Compound  Symmetry  Case  Method  Remark  Result
Co4Pd3Ni3  P3m1  -  PBEsol  -  density of states within about 0.4 eV of the Fermi level 1.152 states/eV per atom; spin polarisation near the Fermi level -63.58 %; largest spin moment on one atom 1.883 μB
β-Sr2SiO4  P21/c  Nb substituting for Si, 1 in 4  HSE06  -  calculated widest gap near the Fermi level 3.286 eV; calculated gap between filled and empty levels 1.928 eV; net spin moment of the cell 1 μB
TiRuSi  Pnma  (010)-oriented surface, 7.9-Å-thick slab  LDA  doubtful: it includes the strain energy of another functional's geometry  surface energy 2.83 J/m2
Ba4PdSeI2  P2/m  neutral interstitial palladium (Pd_i), 32 atoms per supercell, pure elements as reference  HSE06  doubtful: it includes the strain energy of another functional's geometry  defect formation energy -0.51 eV
VW2B2  P4/mbm  hafnium on the vanadium site (Hf_V), substituted fraction x = 1/6  LDA  -  density of states within about 0.4 eV of the Fermi level 0.463 states/eV per atom
Sr3Mg2  P4/mmm  (101) surface, 12.3 Å film  BLYP  -  work function 2.45 eV
HfVS2Se2  Pm  nanosheet, 1 layer thick  LDA  -  density of states within about 0.2 eV of the Fermi level 0.544 states/eV per atom; spin polarisation near the Fermi level 82.78 %; largest spin moment on one atom 1.044 μB
Pd3Bi  Pmma  (100)-oriented surface, 11.7-Å-thick slab  HSE12  doubtful: it includes the strain energy of another functional's geometry  surface energy 0.95 J/m2
scheelite-type SrMoO4  I41/a  Ga substituting for Mo, 1 in 4  HSE06  doubtful: it includes the strain energy of another functional's geometry  substitution energy 8.50 eV
D03 Ta3W  -  (110)-oriented surface, 4.6-Å-thick slab  r²SCAN  -  work function 4.62 eV
BeGeN2  Pna21  (100)-oriented surface, 10.3-Å-thick slab  HSE06  -  ionization energy 6.17 eV
Sc2RuAgC  P4/mmm  -  r2SCAN+rVV10  -  density of states within about 0.4 eV of the Fermi level 0.498 states/eV per atom
TiCoGe  Cmc21  -  r²SCAN  -  density of states within about 0.4 eV of the Fermi level 0.794 states/eV per atom
Nb4GeC2Sb  P-6m2  (11-20)-oriented surface, 6.5-Å-thick slab  r²SCAN  -  work function 4.06 eV
Sc5RhPd4  P4/mmm  neutral scandium-on-palladium antisite defect (Sc_Pd) (14-fold site), 40 atoms per supercell, pure elements as reference  PBEsol  doubtful: a label or description may not fit the structure that was computed  defect formation energy 2.51 eV
Y2Cr2CSi2  C2/m  antimony on the silicon site (Sb_Si), substituted fraction x = 1/8  r²SCAN  -  lattice constant a 10.62 Å; lattice constant b 3.749 Å; lattice constant c 7.022 Å; mean distance from the doped site to its 4 nearest neighbours 2.617 Å; change in volume per atom 2.300 %
Ag2CdP2S6  -  sheet  r²SCAN  -  electron affinity 3.89 eV
Co2ZnSn4  R-3m  neutral zinc-on-cobalt antisite defect (Zn_Co), cell size N_atoms = 28  LDA  -  density of states within about 0.4 eV of the Fermi level 0.508 states/eV per atom
CaGe2O5  P-1  selenium on the oxygen site (Se_O) (site 3 of 5), x_Se = 10%  HISS  -  calculated widest gap near the Fermi level 4.231 eV; calculated gap between filled and empty levels 4.231 eV
Cd4Hg2Se5Te  P3m1  gallium on the cadmium site (Ga_Cd) (site 4 of 4), substituted fraction x = 1/16  HSE06  -  calculated widest gap near the Fermi level 0.262 eV; calculated gap between filled and empty levels 0.000 eV
Au3Bi5Sb  P31m  (10-10)-oriented surface, 5.9-Å-thick slab  HSE06  doubtful  work function 4.07 eV
TiPd7Cu4  P-3m1  indium on the palladium site (In_Pd) (next to 4 Cu, 7 Pd and 3 Ti), x_In = 14.3%  r2SCAN+SOC  -  density of states within about 0.4 eV of the Fermi level 0.498 states/eV per atom
PtPd8Sn2  Immm  (001)-oriented surface, 11.8-Å-thick slab  r2SCAN-L  -  work function 4.74 eV
TiCoP  Pnma  (010)-oriented surface, 7.0-Å-thick slab  PBEsol  -  calculated band gap 0.00 eV